Simulation summary

| compound | symmetry | system | method | remark | result |
|---|---|---|---|---|---|
| Ge5SiN8 | F-43m | ε_biax = +0.75% in the (111) plane | r2SCAN | - | energy relative to the unstrained cell 2.210 meV/atom; mean in-plane stress, positive in tension 4.834 GPa |
| BaSrCa2S8 | P2 | - | SOGGA | - | mean electron mass 0.59 electron masses |
| Pd4Ni | Fmmm | - | optB86b-vdW+SOC | - | calculated band gap 0.0 eV |
| ScZrCu2Ga2 | P-6m2 | lattice parameters set to YZrCu2Ga2 values | r2SCAN | - | resistivity times mean free path, ρλ (along c) 16.83 10⁻¹⁶ Ω m² |
| V3GaN | Cmcm | - | r2SCAN | - | volume 12 Å³ per atom |
| HfTiN2O | I4mm | - | DD-PBE0 | - | calculated band gap 2.0 eV |
| Rb2HOCl | P21/m | - | r2SCAN+D3(BJ)-ATM | - | mean electron mass 0.43 electron masses |
| TaRu2Ag | I-4m2 | - | PBEsol+SOC | - | density of states within about 0.2 eV of the Fermi level 1.241 states/eV per atom |
| Zn5S4Te | P3m1 | ε = -3% along [1-100], all other strain components zero | HSE06 | - | mean distance to the nearest neighbour 2.357 Å; shortest distance from Te to its first shell of neighbours 2.533 Å; longest distance from Te to its first shell of neighbours 2.631 Å |
| RuSi | R-3m | - | WC | - | density of states within about 0.4 eV of the Fermi level 0.154 states/eV per atom |
| PbSn2S3 | P-3m1 | - | r2SCAN | - | bulk modulus 58 GPa |
| MgCaTe2 | P4/mmm | - | HISS | - | lowest optical phonon at the zone centre (negative if imaginary) 46.83 cm⁻¹ |
| CaAlF6 | Fm-3m | +1.5% uniaxial strain along [111] | r2SCAN | - | lowest optical phonon at the zone centre (negative if imaginary) 36.95 cm⁻¹ |
| SrMgAl2Ge2 | P-3m1 | - | MS0 | - | density of states within about 0.2 eV of the Fermi level 0.281 states/eV per atom |
| TaVS5 | P-1 | - | r2SCAN | - | elastic Debye temperature 351.9 K |
| In3Al2Sb2As3 | R3m | -1% uniaxial deformation along [1-100] | r2SCAN | - | mean transverse strain 0.275 % |
| NaAgTe | Cmme | - | DD-RSH-CAM | - | calculated smallest direct gap 3.087 eV |
| KMgCuS2 | P2/c | at 1.5 GPa | PET-OMat-S+D3(BJ) (machine-learned potential) | doubtful | lowest optical phonon at the zone centre (negative if imaginary) 37.18 cm⁻¹ |
| CdRuNiPb | F-43m | - | LAK | - | volume 18 Å³ per atom |
| half-Heusler TiCoSb | - | -2% uniaxial deformation along [110] | rSCAN | - | volume 17 Å³ per atom |
| Lu2Pt2Ga | C2/m | - | vdW-DF2 | - | density of states within about 0.4 eV of the Fermi level 0.628 states/eV per atom |
| WOCl4 | I4 | ε_biax = +1% in the (001) plane | HSEsol | - | calculated band gap 2.9 eV |
| SrNiCuGa | R3m | - | HSE06 | doubtful: it includes the strain energy of another functional's geometry | energy of formation -0.3 eV per atom |
| Ru4Hf3Si | Im-3m | - | PET-OMAD-S (machine-learned potential) | - | volume 15 Å³ per atom |